Computed values

With TASK, we obtain for Si on Ga's site with added H near the interface of Si3N4 on the polar faces of Al0.25Ga0.75N (depth 3.2 Å in Al0.25Ga0.75N from interface 1 between metal-polar (0001) Al0.25Ga0.75N and Si3N4) (remark: one site in one model; the passivant doesn't stay bonded at the defect; its depth differs with its charge; the same calculation in HSE06 missed its lab check) a +2/+1 trap level above the Al0.25Ga0.75N valence band edge of 2.33 eV and a +1/0 trap level above the Al0.25Ga0.75N valence band edge of 2.25 eV.